First-principles data

## C14H18F4I2N2S2 in P-1
r2SCAN+rVV10 results
n(C 2p) per atom summed over filled states: 2.8
normalized first moment of the occupied C 2p projected density of states about the VBM: -5.73 eV
n(H 1s) per atom summed over filled states: 0.7
normalized first moment of the occupied H 1s projected density of states about the VBM: -5.91 eV
n(N 2p) per atom summed over filled states: 3.8
normalized first moment of the occupied N 2p projected density of states about the VBM: -4.83 eV

## rhombohedral NaHCl₂ in R3̄m
r²SCAN results
n(H 1s) per atom summed over filled states: 0.5
normalized first moment of the occupied H 1s projected density of states about the VBM: -4.55 eV
n(Cl 3p) per atom summed over filled states: 5.6
normalized first moment of the occupied Cl 3p projected density of states about the VBM: -0.89 eV

## triclinic Cs₃Ga₃V₄O₁₆ in P1̄
r²SCAN results
n(Cs 5p) per atom summed over filled states: 5.9
normalized first moment of the occupied Cs 5p projected density of states about the VBM: -6.05 eV
n(Ga 4s) per atom summed over filled states: 0.5
normalized first moment of the occupied Ga 4s projected density of states about the VBM: -5.49 eV
n(Ga 4p) per atom summed over filled states: 0.7
normalized first moment of the occupied Ga 4p projected density of states about the VBM: -3.61 eV

## Si2Te3S in Cm
r2SCAN+rVV10 results
n(Si 3p) per atom summed over filled states: 2.4
n(Te 5s) per atom summed over filled states: 1.8
normalized first moment of the occupied Te 5s projected density of states about the VBM: -10.51 eV
n(Te 5p) per atom summed over filled states: 4.2
normalized first moment of the occupied Te 5p projected density of states about the VBM: -2.17 eV
n(S 3p) per atom summed over filled states: 4.5